Calculated properties

Calculations on monoclinic Fe2GaAs (space group P21) (under biaxial strain of -2% in the (001) plane) with MACE-MPA-0 (machine-learned potential) yield an average volume per atom of 12.6 Å³/atom.
With MACE-MPA-0 (machine-learned potential), we obtain for rhombohedral Y2CoAgBi2 (space group R3m) (under biaxial strain of -1% in the (0001) plane) an E_strained − E_unstrained of 1.762 meV atom⁻¹ and a mean in-plane stress σ∥ (positive = tensile) of -1.161 GPa.
With PBEsol, we obtain for monoclinic Sc2InN3 (space group C2/m) ([001], [010] shear strain component = +4.5%) an E_strained − E_unstrained of 11.06 meV atom⁻¹ and a shear stress τ of 6.751 GPa.
With MACE-MPA-0 (machine-learned potential), we obtain for orthorhombic RuTeSe (space group Pmn21) (remark: without LO-TO splitting) an ω_max(Γ) of 240 cm-1.
With LDA, we obtain for tetragonal ordered CdS0.5Te0.5 (space group P-4m2) a computed bandgap energy of 0.53 eV.
With rVV10, we obtain for tetragonal AgScBi2O7 (space group I-4m2) (pressure: 2.5 GPa) an average volume per atom of 15.4 Å³/atom.
With GFN1-xTB (tight binding), we obtain for Si5Ge4Sn (space group R3m) (-1.6% biaxial strain in the (0001) plane) a density of electronic states g(E) within roughly 0.2 eV on either side of the Fermi level of 0.104 states/eV per atom, an E_strained − E_unstrained of 5.617 meV atom⁻¹ and a mean in-plane stress σ∥ (positive = tensile) of -2.305 GPa.
With PBEsol, we obtain for Ta2MoCo9 (space group R-3m) (+1.6% uniaxial strain along [0001], other dimensions held) an average nearest-neighbour interatomic distance of 2.462 Å, a min. Mo–1NN distance of 2.532 Å and a maximum first-shell bond length around molybdenum of 2.549 Å.
With PBE, we obtain for hexagonal TaCuS2 (space group P63mc) (under biaxial strain of +1.5% in the (0001) plane) a lattice strain Δd/d0 of the (0001) planes of -0.989 %.
Calculations on trigonal ordered CuIn0.5Ga0.5O2 (space group P-3m1) ([11-20], [1-100] shear strain component = +3%) with PBEsol yield an E_strained − E_unstrained of 1.760 meV atom⁻¹ and a shear stress τ of 1.528 GPa.
Calculations on monoclinic TiSi2O6 (space group C2) (under biaxial strain of +0.75% in the (001) plane) with PBE yield a softest optical mode frequency at q = 0 (negative if unstable) of 69.98 cm-1.
With PET-MAD-S 1.6 (machine-learned potential), we obtain for W2MoS9 (space group P-3m1) (remark: without LO-TO splitting) an ω_max(Γ) of 484 cm-1.
Calculations on triclinic H2TeO3 (space group P1) with rev-vdW-DF2 (remark: doubtful) yield an orientationally averaged effective hole mass (harmonic average) of 2.428 m0.
With SevenNet-0 (machine-learned potential), we obtain for cubic CsSb2Se6 (space group Fd-3m) a Voigt–Reuss–Hill shear modulus of 2.45 GPa, a Hill Young's modulus EH of 7.18 GPa, a C11 of 40.62 GPa, a C12 of 34.50 GPa and a C44 of 2.11 GPa.
With WC, we obtain for hexagonal Li2ZnTaO4 (space group P-6m2) a density of electronic states g(E) within roughly 0.2 eV on either side of the Fermi level of 0.079 states/eV per atom.
Calculations on orthorhombic ordered Hf0.5Ti0.5O2 (space group P21212) ([100], [010] shear strain component = +1.5%) with PBEsol (remark: without LO-TO splitting) yield an ω_max(Γ) of 792 cm-1.